Calculated properties

Formula, System, Method, Remark, Result
amorphous indium-gallium oxide (3:1 In:Ga), "Ga atom (neighbours O at 1.78, 1.83, 1.87 and 1.88 Å; nearest metal In at 3.01 Å), undefected host, quenched structure no. 4", HSE06 ΔSCF on r2SCAN geometries, not checked against measurements; a learned potential made the glass, "E_B(Ga 2p) − ⟨E_B(Ga 2p, defect-free film)⟩ 0.05 eV"
reaction Ru(C2H5)Cp(CO)2* → Ru(CH3CH)Cp(CO)2* + H* on Ru(0001) precovered with 3.8 NH per nm², 1.59 nm² of surface per periodic cell, harmonic transition-state theory on rev-vdW-DF2, "this method missed its lab check on clean surfaces' barriers; may be too fast, as any rise to the separated fragments isn't counted", "log10(k_1/s⁻¹), forward step, T = 200 °C 8.2; log10(k_1/s⁻¹), forward step, T = 300 °C 9.1; log10(k_1/s⁻¹), forward step, T = 400 °C 9.8; log10 γ (reaction probability per gas-phase collision with the surface, no blocking by the layer, 300 °C) 0.0"
*HCN → *CH + *N on NbSi2(10-12) (Si-terminated), -, rev-vdW-DF2, "this method missed its lab check; the barrier may be far too high, as the path may not begin at the reactant's lowest pose", "intrinsic activation energy of the surface step, from the adsorbed reactant 0.93 eV; apparent activation barrier, referenced to the gas-phase reactant -1.25 eV"
aqueous half-reaction [Cu(CN)(H2O)4]⁺ + e⁻ ⇌ [Cu(CN)(H2O)3] + H2O, "ligand, in any protonation state: cyanide", ωB97M-V/SMD//B3LYP-D4 with 12 explicit outer waters, the method's mean absolute error on like measurements is 0.19 V, standard-state reduction potential referenced to SHE 0.37 V
dissociative electron capture by gaseous GaF2Cl to give GaFCl⁻ and atomic fluorine, -, CCSD(T)//ωB97X-D3(BJ), not checked against measurements, thermodynamic threshold energy at 0 K 2.25 eV
CH3CCH(ads) → CH2CCH(ads) + H(ads) on Si-terminated IrSi(011) (axes b < a < c), -, r2SCAN+rVV10//rev-vdW-DF2, the same calculation in rev-vdW-DF2 missed its lab check, "intrinsic activation energy of the surface step, from the adsorbed reactant 1.04 eV; apparent activation barrier, referenced to the gas-phase reactant -1.51 eV"
the reactant complex of the gas-phase protolysis TiCl4 + CH3CH(CH3)OH → Ti(CH3CH(CH3)O)Cl3 + HCl, singlet, ωB97M-V//ωB97X-D3(BJ), not checked against measurements, ΔH(298 K) relative to separated reactants -55.0 kJ/mol
*SiI3CH3 → *SiI2CH3 + *I on Mo3Si(110) (Si-terminated), -, harmonic transition-state theory on optB88-vdW//rev-vdW-DF2, the same calculation in rev-vdW-DF2 missed its lab check on barriers, "log10(k_1/s⁻¹), forward step, T = 200 °C 10.7; log10(k_1/s⁻¹), forward step, T = 300 °C 11.0; log10(k_1/s⁻¹), forward step, T = 400 °C 11.3; log10 of the reverse rate coefficient in s⁻¹ per surface site at 300 °C, for unit coverages of the reacting species 5.8; log10 of the probability of reaction per surface impingement from the gas at 300 °C 0.0"
splitting of surface-bound HCOOH into surface-bound HCOO and H on the rhodium (111) surface already carrying 1.9 cyclopentadienyl ligands per square nanometer, 1.57 nm² of surface per periodic cell, RPBE//rev-vdW-DF2, an adsorbed state may be short-lived, "intrinsic activation energy of the surface step, from the adsorbed reactant 0.27 eV"
Mo–Br bond scission in MoBr* to give Mo* and Br* on Si-terminated tetragonal MoSi2(112) in the presence of 12.1 preadsorbed O per nm², 1.24 nm² of surface per periodic cell, RPBE//rev-vdW-DF2, "the layer has a lower arrangement that the search missed; the surface itself rearranges; the layer rearranges into a higher form than its reference, and a lower one may exist; may include a further rebuilding of the surface", "transition-state destabilisation relative to the clean surface, both energies referenced to the gas (positive = less stable) 0.98 eV"
clean (110) surface of molybdenum, "reaction C6H9* + H2 → hexyne + H* at a full inhibitor layer of 3-hexyne (bound by hexyne → C6H9* + ½ H2; 3.3 per nm²), in-plane cell area 1.54 nm², pressure of the gas 10 Pa", transition-state theory on optB88-vdW//r2SCAN+rVV10, r2SCAN+rVV10 missed its lab check on layers' densities and losses; the reference surface relaxed to a lower form, k_B T² d ln k_des/dT for the gaseous product at 250 °C 2.57 eV; log10[k_des(product) (s⁻¹)] at 250 °C -4.3
a Ga dangling bond (backed by three N) near the interface of SiO2 on GaN(1-100), 0.7 Å into the GaN from interface 2, TASK, one site in one model; the same calculation in HSE06 failed its lab check on Si and SiC, energy of the +1/0 transition level relative to the valence-band edge of GaN 2.43 eV
a-InGaZnO (In:Ga:Zn = 2:1:2), "O atom (neighbours Ga at 1.89 Å (which has 3 O), Zn at 2.04 Å (4 O), In at 2.13 Å (4 O), In at 2.46 Å (6 O); 2.41 Å from the defect) at an O vacancy (charge +1; the missing O was bonded to 1 In, 1 Ga and 1 Zn; nearest metals Ga at 1.8 Å, Zn at 1.9 Å, In at 2.4 Å, Zn at 3.3 Å and Zn at 3.4 Å)", HSE06 on r2SCAN geometries, a learned potential made the glass; this form is never the stable one in HSE06, s-projected atomic spin population (PAW sphere) 0.005 electrons; p-projected spin density integrated over the atomic PAW sphere 0.059 electrons
HfO2 on Si(001), model's 16 Hf atoms bonded to seven O in the amorphous HfO2 in a stack, PBEsol on HSE06 geometries, atoms' shifts narrowly missed their lab check; one small model of the interface; the frozen core made Hf's shifts 21% too large in test molecules, "average Hf 4f binding-energy shift in the initial-state approximation, referenced to the mean of the hafnium atoms inside the amorphous HfO2 0.04 eV; minimum initial-state ΔBE(Hf 4f) vs. mean line in the a-HfO2 interior -0.30 eV; maximum initial-state Hf 4f binding energy minus the corresponding average inside the amorphous HfO2 0.56 eV"
reaction CO(g) → 1/2 C(s) + 1/2 CO2(g), -, RPBE//rev-vdW-DF2, not checked against measurements, "ZPE-uncorrected reaction energy (electronic energies only) -1.07 eV; free energy change of the reaction at 200 °C, 1 bar of each gas -0.57 eV; free energy change of the reaction at 300 °C, 1 bar of each gas -0.47 eV; free energy change of the reaction at 400 °C, 1 bar of each gas -0.38 eV"
Ga–P bond cleavage in Ga(OH)2(H2O)-PH2 (a cluster model of GaP) by HBr in aqueous solution, "microsolvated by 3 additional H2O, c(preassociated etchant) = 1 mol/L, entering ligand first adds to the metal center", ωB97M-V/SMD//B3LYP-D4, this method missed its lab check; includes the metal's uptake of water; the metal may hold too few waters, electronic energy of the post-reaction complex with respect to the separated reactants -91.2 kJ/mol